First-principles data

[HISS] SrAlGaPo₄ [I222, orthorhombic]: transverse speed of sound in a polycrystal = 1.454 km/s, elastic Debye temperature = 145.9 K
[DFT-PBEsol] HfSnGe2O8 [C2/m]: transverse speed of sound in a polycrystal = 3.878 km/s, elastic Debye temperature = 580.9 K
[PET-MAD-S 1.6+D3(BJ) (machine-learned potential)] Cs₂Rb₂AuI₂Br [Cmmm, orthorhombic]: transverse speed of sound in a polycrystal = 1.181 km/s, elastic Debye temperature = 107.3 K
[PET-MAD-S 1.6 (machine-learned potential)] ordered ZrSi₀.₇₅Ge₁.₂₅ [Cm, monoclinic]: transverse speed of sound in a polycrystal = 3.460 km/s, elastic Debye temperature = 436.2 K